| crystal | symmetry | method | result |
|---|---|---|---|
| monoclinic FrK2AgAu2As2 | C2/m | GGA-PBEsol | hole effective mass mh* harmonically averaged over directions 0.257 mₑ; G_Hill 13.07 GPa; polycrystalline Young's modulus (Hill) 33.54 GPa; median energy of optical excitations 2.882 eV; Poisson's ratio from the Hill-averaged bulk and shear moduli 0.284 |
| orthorhombic TaW7 | Cmmm | GGA-PBEsol | density of states N(E) averaged over approximately EF ± 0.2 eV 0.399 states/eV per atom; G_Hill 150.0 GPa; polycrystalline Young's modulus (Hill) 387.6 GPa; energy relative to the Immm phase -0.42 meV per atom; Poisson's ratio from the Hill-averaged bulk and shear moduli 0.292; polycrystalline longitudinal sound velocity 5.155 km/s |
| Mn2FeGaN | P4/mmm | rMS-RPBEl | net spin moment 1.62 μB per atom |
| TaIr2Co | Ama2 | rMS-RPBEl | density of states N(E) averaged over approximately EF ± 0.2 eV 0.516 states/eV per atom |